First-principles data

- NaLiHgTe2 (space group P-4m2): PET-OMAD-S (machine-learned potential) bulk modulus 29 GPa
- NiAs-type PtPb, ε_biax = -1% in the (10-10) plane: PET-MAD-S 1.6 (machine-learned potential) energy relative to the unstrained cell 2.249 meV/atom, mean in-plane stress, positive in tension -1.570 GPa
- Re2O4Cl5 (space group No. 1): rev-vdW-DF2 formation energy -1.14 eV per atom
- Li2SrSnS4 (space group No. 121), at 3 GPa: PBE+D3 hole mass (harmonic mean over directions) 0.729 m_e
- Cu3AsSe4 (space group No. 121), -1.5% [100] uniaxial strain: PET-MAD-S 1.6 (machine-learned potential) volume 21.3 Å³ per atom
- Sr2HfSnO6 (space group No. 87): vdW-DF (remark: doubtful) mean electron effective mass 0.40 electron masses
- CoAl2 (space group No. 164): PBEsol longitudinal speed of sound in a polycrystal 6.606 km/s, transverse speed of sound in a polycrystal 3.587 km/s, elastic Debye temperature 502.7 K
- SrIn2Ag (space group No. 123), -1.5% [100] uniaxial strain: PBE density of states within about 0.2 eV of the Fermi level 0.351 states/eV per atom, mean Fermi velocity 7.155 10⁵ m/s, uniaxial stress, positive in tension -0.717 GPa
- ZrPtS4 (space group No. 12), (100) biaxial strain, ε∥ = +1.5%, ε⊥ = 0: PBE+D3(BJ) calculated smallest direct gap 0.764 eV
- CoNi3Si8 (space group R-3m), +3.38% shear strain between [1-100] and [11-20]: PBE density of states within about 0.4 eV of the Fermi level 0.236 states/eV per atom, energy relative to the unstrained cell 3.339 meV/atom, shear stress 2.430 GPa
- HfTiFe2H2 (space group No. 38), ε_biax = -0.8% in the (001) plane: PBE lattice constant a 4.161 Å, lattice constant b 2.962 Å, lattice constant c 10.03 Å, density 9.134 g/cm³, mean distance to the nearest neighbour 1.862 Å, shortest distance from Hf to its first shell of neighbours 2.104 Å
- CrMoO6 (space group No. 11), ε_biax = -1.5% in the (001) plane: rev-vdW-DF2 longest distance from Mo to its first shell of neighbours 1.906 Å, strain normal to the (001) plane 2.359 %
- Cd7S5Se2 (space group No. 160), +1% [1-100] uniaxial strain: PBEsol volume 25.8 Å³ per atom
- Ge2Si (space group No. 12): PBEsol volume 21.9 Å³ per atom
- NiO, isolated sheet: PBEsol mean distance to the nearest neighbour 1.887 Å, height between the outermost atoms 0.031 Å, lattice constant a 3.774 Å, mean distance from the Ni site to its 4 nearest neighbours 1.887 Å
- Sc2In2YN5 (space group No. 44): SevenNet-0 (machine-learned potential) (remark: without LO-TO splitting) highest zone-center phonon frequency 538 cm⁻¹